Calculated properties

1. pristine W(110), MoF6 adsorbed on a full inhibitor layer of bis(dimethylamino)dimethylsilane (bound by SiMe2(NMe2)2 → SiC4H12N* + C2H6N*; 1.3 per nm²), less one molecule per cell,, 1.48 nm² surface unit cell: transition-state theory on rev-vdW-DF2//r²SCAN+rVV10 (remark: not checked against measurements; with estimated vibrations) activation energy for molecular desorption from the Arrhenius equation at 400 °C 2.97 eV, log10 k_des (k_des in s⁻¹) for desorption of the intact molecule at 250 °C -12.1, log10 k_des (k_des in s⁻¹) for desorption of the intact molecule at 400 °C -5.7, log10 k_des (k_des in s⁻¹) for desorption of the intact molecule at 550 °C -1.6
2. amorphous HfO₂ surface bearing 6.7 OH groups per nm², methanesulfonic acid adsorbed, 1.19 nm² surface unit cell: transition-state theory on optB88-vdW//r²SCAN+rVV10 (remark: not checked against measurements; one patch of a glass that a learned potential made) activation energy for molecular desorption from the Arrhenius equation at 250 °C 1.14 eV, log10 k_des (k_des in s⁻¹) for desorption of the intact molecule at 150 °C 4.2, log10 k_des (k_des in s⁻¹) for desorption of the intact molecule at 250 °C 6.8, log10 k_des (k_des in s⁻¹) for desorption of the intact molecule at 350 °C 8.6, log10 k_des (k_des in s⁻¹) for desorption of the intact molecule at 450 °C 9.8
3. amorphous Si3N4 with 4.3 NH2 and 4.3 NH per nm², RuO4 adsorbed on a full inhibitor layer of octylphosphonic acid (bound by OctPO3H2 + NH2* → PC8H18O3* + NH3; 4.3 per nm²), 1.16 nm² cell: transition-state theory on r²SCAN+rVV10 (remark: not checked against measurements; one patch of a glass that a learned potential made; the slab has a lower form; with estimated vibrations) activation energy for molecular desorption from the Arrhenius equation at 250 °C 0.36 eV, log10 of the desorption prefactor of the molecularly adsorbed species in s⁻¹ at 250 °C 15.4, log10 k_des (k_des in s⁻¹) for desorption of the intact molecule at 150 °C 11.1, log10 k_des (k_des in s⁻¹) for desorption of the intact molecule at 250 °C 12.0, log10 k_des (k_des in s⁻¹) for desorption of the intact molecule at 350 °C 12.5
4. pristine Mo(110), MoOF4 adsorbed on a full inhibitor layer of acetylacetone (enol) (bound by Hacac → C5H7O2* + ½ H2; 3.3 per nm²), less one molecule per cell,, 1.54 nm² surface unit cell: transition-state theory on optB88-vdW//r²SCAN+rVV10 (remark: not checked against measurements; its electronic state is in doubt; with estimated vibrations) activation energy for molecular desorption from the Arrhenius equation at 400 °C 2.68 eV, log10 k_des (k_des in s⁻¹) for desorption of the intact molecule at 250 °C -8.6, log10 k_des (k_des in s⁻¹) for desorption of the intact molecule at 400 °C -2.8, log10 k_des (k_des in s⁻¹) for desorption of the intact molecule at 550 °C 0.8
5. methylated amorphous SiO2 (a model of SiOCH), with 2.8 Si-CH3 and 1.4 OH per nm², bis(ethylcyclopentadienyl)ruthenium adsorbed on a full inhibitor layer of butyltrihydroxysilane (bound by Si(nBu)(OH)3 → SiC4H11O3* + H*; 2.8 per nm²), 1.45 nm² cell: transition-state theory on r²SCAN+rVV10 (remark: not checked against measurements; one patch of a glass that a learned potential made; the slab may have a lower form; with estimated vibrations) activation energy for molecular desorption from the Arrhenius equation at 250 °C 0.68 eV, log10 of the desorption prefactor of the molecularly adsorbed species in s⁻¹ at 250 °C 18.2, log10 k_des (k_des in s⁻¹) for desorption of the intact molecule at 150 °C 10.1, log10 k_des (k_des in s⁻¹) for desorption of the intact molecule at 250 °C 11.7, log10 k_des (k_des in s⁻¹) for desorption of the intact molecule at 350 °C 12.7
6. amorphous TiO₂ surface bearing 4.1 OH groups per nm², MoO2Cl2 adsorbed on a full inhibitor layer of aniline (bound by aniline + OH* → C6H6N* + H2O; 2.7 per nm²), 1.46 nm² surface unit cell: transition-state theory on optB88-vdW//r²SCAN+rVV10 (remark: not checked against measurements; one patch of a glass that a learned potential made; with estimated vibrations) activation energy for molecular desorption from the Arrhenius equation at 400 °C 1.46 eV, log10 k_des (k_des in s⁻¹) for desorption of the intact molecule at 250 °C 3.4, log10 k_des (k_des in s⁻¹) for desorption of the intact molecule at 400 °C 6.5, log10 k_des (k_des in s⁻¹) for desorption of the intact molecule at 550 °C 8.5
7. clean TiN(100), trichloro(propyl)silane adsorbed, 1.16 nm² surface unit cell: transition-state theory on rev-vdW-DF2//r²SCAN+rVV10 (remark: not checked against measurements) activation energy for molecular desorption from the Arrhenius equation at 250 °C 1.52 eV, log10 k_des (k_des in s⁻¹) for desorption of the intact molecule at 150 °C 0.6, log10 k_des (k_des in s⁻¹) for desorption of the intact molecule at 250 °C 4.1, log10 k_des (k_des in s⁻¹) for desorption of the intact molecule at 350 °C 6.4, log10 k_des (k_des in s⁻¹) for desorption of the intact molecule at 450 °C 8.1
8. amorphous Al₂O₃ surface bearing 7.2 OH groups per nm², WCl5 adsorbed on a full inhibitor layer of acetylacetone (enol) (bound by Hacac + OH* → C5H7O2* + H2O; 3.6 per nm²), 1.11 nm² surface unit cell: transition-state theory on r²SCAN+rVV10 (remark: not checked against measurements; one patch of a glass that a learned potential made; the slab has a lower form; with estimated vibrations) activation energy for molecular desorption from the Arrhenius equation at 400 °C 0.53 eV, log10 of the desorption prefactor of the molecularly adsorbed species in s⁻¹ at 400 °C 16.7, log10 k_des (k_des in s⁻¹) for desorption of the intact molecule at 250 °C 11.6, log10 k_des (k_des in s⁻¹) for desorption of the intact molecule at 400 °C 12.7
9. bare Cu(111), (cyclopentadienyl)tris(dimethylamido)hafnium adsorbed on a full inhibitor layer of pyrrole (bound by pyrrole → C4H4N* + ½ H2; 4.0 per nm²), less one molecule per cell,, 1.48 nm² cell: transition-state theory on optB88-vdW//r²SCAN+rVV10 (remark: not checked against measurements; with estimated vibrations) activation energy for molecular desorption from the Arrhenius equation at 250 °C 1.19 eV, log10 k_des (k_des in s⁻¹) for desorption of the intact molecule at 150 °C 4.9, log10 k_des (k_des in s⁻¹) for desorption of the intact molecule at 250 °C 7.6, log10 k_des (k_des in s⁻¹) for desorption of the intact molecule at 350 °C 9.5
10. pristine Ru(0001), NH3 adsorbed on a full inhibitor layer of aniline (bound by aniline → C6H6N* + ½ H2; 1.9 per nm²), 1.57 nm² surface unit cell: transition-state theory on rev-vdW-DF2//r²SCAN+rVV10 (remark: r2SCAN+rVV10 missed its lab check on layers' densities and losses) activation energy for molecular desorption from the Arrhenius equation at 250 °C 0.74 eV, log10 k_des (k_des in s⁻¹) for desorption of the intact molecule at 150 °C 8.2, log10 k_des (k_des in s⁻¹) for desorption of the intact molecule at 250 °C 9.9, log10 k_des (k_des in s⁻¹) for desorption of the intact molecule at 350 °C 11.0, log10 k_des (k_des in s⁻¹) for desorption of the intact molecule at 450 °C 11.8